{"formula": "Au2SnSb (11-20)", "sg": "R3m", "case": "8.3 Å film", "xc": "vdW-DF-cx", "calculated band gap [eV]": 0.00}